DFT results

According to PBEsol, tetragonal VNa2KO4 (space group I-42m) (at 5 GPa) has a lowest optical-branch frequency at the BZ center (negative for an imaginary mode) of 143.0 cm-1.

At the r2SCAN level, rhombohedral AuPd2RhMg4 (space group R-3m) (+2% uniaxial strain along [0001]) shows a lowest optical-branch frequency at the BZ center (negative for an imaginary mode) of 78.86 cm-1.

At the PBEsol level, In4AsPSb2 (space group Cm) (+1.2% shear strain between [010] and [100]) shows a lowest optical-branch frequency at the BZ center (negative for an imaginary mode) of 32.78 cm-1.

According to PBEsol, CsAu2RhCl6 (space group R-3) has a lowest optical-branch frequency at the BZ center (negative for an imaginary mode) of 33.77 cm-1.

At the MACE-MPA-0 (machine-learned potential) level, rhombohedral SnSc2MgO6 (space group R3) shows a lowest optical-branch frequency at the BZ center (negative for an imaginary mode) of 179.7 cm-1.

At the PBEsol level, monoclinic Sn4Cu3 (space group C2/m) shows a lowest optical-branch frequency at the BZ center (negative for an imaginary mode) of 63.97 cm-1.

At the r2SCAN level, GaIn2BP4 (space group Pm) shows a lowest optical-branch frequency at the BZ center (negative for an imaginary mode) of 63.31 cm-1.

According to PBEsol, triclinic V2CuO6 (space group P-1) has a lowest optical-branch frequency at the BZ center (negative for an imaginary mode) of 99.49 cm-1.

According to BEEF-vdW, VNbO5 (space group P4/nmm) has a lowest optical-branch frequency at the BZ center (negative for an imaginary mode) of 62.04 cm-1.

At the MACE-MPA-0 (machine-learned potential) level, monoclinic GeSiC (space group Cm) (remark: doubtful: it relaxed to a cell whose proportions differ from the given one's by over 8%) shows a lowest optical-branch frequency at the BZ center (negative for an imaginary mode) of 113.6 cm-1.

According to r2SCAN, AuAgIn2O4 (space group P-6m2) (at 4 GPa) has a lowest optical-branch frequency at the BZ center (negative for an imaginary mode) of 24.14 cm-1.

According to rVV10, monoclinic Mo3S2SeTe3 (space group Cm) (at 2 GPa) has a lowest optical-branch frequency at the BZ center (negative for an imaginary mode) of 77.93 cm-1.

According to r2SCAN, cubic InAgLaMg (space group F-43m) has a lowest optical-branch frequency at the BZ center (negative for an imaginary mode) of 73.56 cm-1.

According to HSE06, tetragonal CuTi2Ge (space group P4/mmm) (on the lattice of Ti2CuSn) has a lowest optical-branch frequency at the BZ center (negative for an imaginary mode) of 110.3 cm-1.

At the PBEsol level, tetragonal ordered Sn0.5Si0.5Se2 (space group I-4) shows a lowest optical-branch frequency at the BZ center (negative for an imaginary mode) of 50.08 cm-1, an orientationally averaged electronic relative permittivity εr,∞ of 7.653, an average lattice thermal conductivity at 300 K of 1.636 W m-1 K-1, a lattice thermal conductivity κ⊥ (normal to c) at 300 K of 1.389 W m-1 K-1, a mean κ_lat of the monoisotopic crystal at T = 300 K of 1.661 W m-1 K-1 and an isotropically averaged refractive index n(λ → ∞) of 2.766.

At the PBEsol level, rhombohedral Al4Pt2Ru (space group R-3m) (+2% uniaxial strain along [0001], other dimensions held) shows a lowest optical-branch frequency at the BZ center (negative for an imaginary mode) of 91.27 cm-1.